Calculated properties

With r²SCAN, we obtain for Si(001) contacted by ScSi, with Cl segregated at the interface a specific interfacial energy of 0.69 J/m². Calculations on Si(001) contacted by Ru$_{2}$B$_{3}$ with r²SCAN yield a specific interfacial energy of 1.10 J/m².